formula, case, theory, remark, result
reaction Ir(cyclo[CH2CHCHCHCHCH])(EtCp)* → Ir(EtCp)* + cyclo[CH2CHCHCHCHCH]* on Ir(111), -, harmonic transition-state theory on r2SCAN+rVV10//rev-vdW-DF2, the same calculation in rev-vdW-DF2 missed its lab check on barriers, lg(k_fwd/s⁻¹) at 200 °C 6.7; lg(k_fwd/s⁻¹) at 300 °C 7.8; lg(k_fwd/s⁻¹) at 400 °C 8.6; log10 of the backward rate constant in site⁻¹ s⁻¹ at 300 °C and unit coverages -2.2
decomposition of surface-bound Ru(OH) to surface-bound RuO and hydrogen adatom on Ru(10-11), -, harmonic transition-state theory on RPBE//rev-vdW-DF2, a much lower path may exist, lg(k_fwd/s⁻¹) at 200 °C -4.1; lg(k_fwd/s⁻¹) at 300 °C -1.4; lg(k_fwd/s⁻¹) at 400 °C 0.5; log10 of the backward rate constant in site⁻¹ s⁻¹ at 300 °C and unit coverages 1.1
the reaction CHCHO* → C2H2* + O* on Mo(110), -, harmonic transition-state theory on RPBE//rev-vdW-DF2, -, lg(k_fwd/s⁻¹) at 200 °C 12.1; lg(k_fwd/s⁻¹) at 300 °C 12.3; lg(k_fwd/s⁻¹) at 400 °C 12.4; log10 of the backward rate constant in site⁻¹ s⁻¹ at 300 °C and unit coverages -8.2
elementary step RhCl(PF3)2* → Rh(PF3)2* + Cl* on NH-covered Rh(111) with 3.8 preadsorbed NH per nm², cell cross-section 1.57 nm^2, harmonic transition-state theory on optB88-vdW//rev-vdW-DF2, "the same calculation in rev-vdW-DF2 missed its lab check on clean surfaces' barriers; it may split as it lands; may be too fast, as any rise to the separated fragments isn't counted", lg(k_fwd/s⁻¹) at 200 °C 8.7; lg(k_fwd/s⁻¹) at 300 °C 9.4; lg(k_fwd/s⁻¹) at 400 °C 10.0
reaction Ni(cyclo[C(CHCH3)CHCHCHCH])(EtCp)* → Ni(EtCp)* + cyclo[C(CHCH3)CHCHCHCH]* on Ni(111), -, harmonic transition-state theory on rev-vdW-DF2, this method missed its lab check on barriers, lg(k_fwd/s⁻¹) at 200 °C 8.8; lg(k_fwd/s⁻¹) at 300 °C 9.6; lg(k_fwd/s⁻¹) at 400 °C 10.2; log10 of the backward rate constant in site⁻¹ s⁻¹ at 300 °C and unit coverages 7.1
reaction HCl* → Cl* + H* on Si-terminated tetragonal MoSi2(112) precovered with 3.2 CH per nm², cell cross-section 1.24 nm^2, harmonic transition-state theory on r2SCAN+rVV10//rev-vdW-DF2, the same calculation in rev-vdW-DF2 missed its lab check on clean surfaces' barriers, lg(k_fwd/s⁻¹) at 200 °C 11.5; lg(k_fwd/s⁻¹) at 300 °C 11.5; lg(k_fwd/s⁻¹) at 400 °C 11.5; log10 of the backward rate constant in site⁻¹ s⁻¹ at 300 °C and unit coverages -7.5
SiCl3I* → SiCl2I* + Cl* on the Si-terminated TaSi2(10-12) surface, -, harmonic transition-state theory on rev-vdW-DF2, this method missed its lab check on barriers, lg(k_fwd/s⁻¹) at 200 °C 8.1; lg(k_fwd/s⁻¹) at 300 °C 8.9; lg(k_fwd/s⁻¹) at 400 °C 9.4; log10 of the backward rate constant in site⁻¹ s⁻¹ at 300 °C and unit coverages -3.0; reactive sticking coefficient at 300 °C (log10) -4.0